Calculated properties

Ru3Ta2Ca (space group P4/mmm)
functional: r²SCAN
density ρ: 11.37 g/cm^3
energy relative to competing phases: -5 meV atom⁻¹
atomisation energy per atom: 6.49 eV per atom
electronic DOS g(E_F): 0.28 per eV per atom

AlAuSr (space group P-6m2)
functional: r²SCAN
density ρ: 6.66 g/cm^3
energy relative to competing phases: 48 meV atom⁻¹
atomisation energy per atom: 3.57 eV per atom
electronic DOS g(E_F): 0.58 per eV per atom

Al6Zn3SiP4Se8 (space group P2)
functional: r²SCAN
density ρ: 3.83 g/cm^3
energy relative to competing phases: 26 meV atom⁻¹
atomisation energy per atom: 3.74 eV per atom

Al9O(TeO6)4(OH) (space group Cm)
functional: r²SCAN
density ρ: 5.25 g/cm^3
energy relative to competing phases: 38 meV atom⁻¹
atomisation energy per atom: 5.30 eV per atom

TiSr3N3H (space group Cmcm)
functional: r2SCAN+rVV10
density ρ: 4.37 g/cm^3
energy relative to competing phases: 153 meV atom⁻¹
atomisation energy per atom: 4.52 eV per atom

In5NaSe8 (space group F-43m)
functional: r2SCAN+rVV10
density ρ: 5.45 g/cm^3
energy relative to competing phases: 28 meV atom⁻¹
atomisation energy per atom: 3.31 eV per atom

W18C19 (space group P-6)
functional: r²SCAN
density ρ: 14.83 g/cm^3
energy relative to competing phases: 153 meV atom⁻¹
atomisation energy per atom: 7.81 eV per atom
electronic DOS g(E_F): 0.16 per eV per atom

KMgP (space group P4/nmm)
functional: r²SCAN
density ρ: 2.09 g/cm^3
energy relative to competing phases: -167 meV atom⁻¹
atomisation energy per atom: 2.79 eV per atom

BiIrS (space group P213)
functional: r²SCAN
density ρ: 12.15 g/cm^3
energy relative to competing phases: -29 meV atom⁻¹
atomisation energy per atom: 4.44 eV per atom
measured: density 12.41 g/cm³ (pyrite type, 298 K, ordered, X-ray density)

Ti18Li8N27 (space group P-31m)
functional: r²SCAN
density ρ: 4.13 g/cm^3
energy relative to competing phases: 63 meV atom⁻¹
atomisation energy per atom: 5.83 eV per atom
electronic DOS g(E_F): 0.15 per eV per atom

V5Si6As4 (space group Cmm2)
functional: r²SCAN
density ρ: 5.68 g/cm^3
energy relative to competing phases: 42 meV atom⁻¹
atomisation energy per atom: 4.61 eV per atom
electronic DOS g(E_F): 0.34 per eV per atom

Zr2PbBaO6 (space group R3)
functional: r²SCAN
density ρ: 7.01 g/cm^3
energy relative to competing phases: 23 meV atom⁻¹
atomisation energy per atom: 6.48 eV per atom